| Crystal | Symmetry | Theory | Depth of the self-trapped hole's level [eV] | Hole self-trapping energy [eV] |
|---|---|---|---|---|
| Dy2O3 | Ia-3 | r2SCAN | 1.45 | 0.48 |
| NaTeOF$_5$ | No. 2 | r²SCAN+rVV10 | 2.89 | 1.29 |
| WTe$_4$O$_5$F$_{20}$ | No. 2 | r²SCAN+rVV10 | 2.99 | 1.29 |
| tetragonal VLaO$_4$ | No. 141 | r2SCAN | 1.06 | 0.40 |